Calculated properties

LiGaAs4 in F222 by HSE06 hybrid DFT -> calculated smallest direct gap 2.04 eV
lithium scandium oxide in I41/amd by r2SCAN meta-GGA -> calculated smallest direct gap 4.53 eV
Cs4Mg3Br4Cl6 in I4/mmm by HSE06 hybrid DFT -> calculated smallest direct gap 5.19 eV, calculated fundamental gap including spin–orbit effects 4.87 eV
Ga4Cu2Te7 in C2 by HSE06 hybrid DFT -> calculated smallest direct gap 1.45 eV; vs measured: Ga4Cu2Te7 (sphalerite, F-43m): optical gap 1.04 eV (300 K, absorption)
PbGeTe2 in R3m by HSE06 hybrid DFT -> calculated smallest direct gap 1.25 eV
As2TeS2 in C2 by HSE06 hybrid DFT -> calculated smallest direct gap 2.36 eV
SiPF7 in R3m by HSE06 hybrid DFT -> calculated smallest direct gap 7.68 eV
TlCdAsSe3 in Pmn21 by HSE06 hybrid DFT -> calculated smallest direct gap 1.91 eV